{"formula": "hexagonal ordered BiGa₀.₅In₀.₅S₃", "sg": "P-6m2, no. 187", "case": "[0001] axis strained by +3%, remaining dimensions unchanged", "xc": "DFT (PBEsol)", "directionally averaged hole effective mass (harmonic mean) [m0]": 0.672, "energy difference ΔE with respect to the unstrained lattice [meV per atom]": 5.931, "uniaxial stress (+ tensile, − compressive) [GPa]": 2.649}
{"formula": "hexagonal ordered Ge₀.₅Si₀.₅C", "sg": "P-6m2, no. 187", "case": "under uniaxial strain of -1% in the [0001] direction", "xc": "vdW-DF-cx", "directionally averaged hole effective mass (harmonic mean) [m0]": 0.473}
{"formula": "trigonal Al₃PAs₂", "sg": "P3m1, no. 156", "xc": "mBJ", "directionally averaged hole effective mass (harmonic mean) [m0]": 0.346}
{"formula": "rhombohedral YAlGa₂N₄", "sg": "R3m, no. 160", "case": "in the YScGa₂N₄ lattice", "xc": "optB88-vdW", "directionally averaged hole effective mass (harmonic mean) [m0]": 0.522}
{"formula": "monoclinic Ba₂LaNbO₆", "sg": "C2/m, no. 12", "case": "biaxially strained by -3.6% in the (001) plane, cell otherwise fixed", "xc": "DFT (PBEsol)", "directionally averaged hole effective mass (harmonic mean) [m0]": 2.236, "energy difference ΔE with respect to the unstrained lattice [meV per atom]": 38.22, "average of the two in-plane principal stresses (tension taken as positive) [GPa]": -11.57}
{"formula": "HgPb2TeO6", "sg": "Fm-3m", "xc": "r2SCAN meta-GGA", "remark": "doubtful", "directionally averaged hole effective mass (harmonic mean) [m0]": 0.536}
{"formula": "GeSi11", "sg": "C2", "case": "+1.5% shear strain between [100] and [010]", "xc": "DFT (PBEsol)", "directionally averaged hole effective mass (harmonic mean) [m0]": 0.207}
{"formula": "orthorhombic ordered Al₂Ge₀.₅Si₀.₅S₅", "sg": "Pmn2₁, no. 31", "case": "under biaxial strain of +1.6% in the (001) plane", "xc": "DFT (PBE)", "directionally averaged hole effective mass (harmonic mean) [m0]": 2.111, "energy difference ΔE with respect to the unstrained lattice [meV per atom]": 3.152, "average of the two in-plane principal stresses (tension taken as positive) [GPa]": 1.619}
{"formula": "monoclinic YGaN₂", "sg": "Cm, no. 8", "xc": "DFT-LDA", "directionally averaged hole effective mass (harmonic mean) [m0]": 0.660}
{"formula": "MgGeTi2O6", "sg": "R3", "xc": "LDA+U", "directionally averaged hole effective mass (harmonic mean) [m0]": 5.601}
{"formula": "cubic barium titanium oxide", "sg": "Pm-3m, no. 221", "case": "under biaxial strain of -1.2% in the (001) plane", "xc": "PW91", "remark": "doubtful", "directionally averaged hole effective mass (harmonic mean) [m0]": 1.217}
{"formula": "trigonal GaBiO₄", "sg": "P3₁21, no. 152", "case": "under biaxial strain of -1.5% in the (0001) plane", "xc": "DFT (PBE)", "remark": "doubtful", "directionally averaged hole effective mass (harmonic mean) [m0]": 4.837}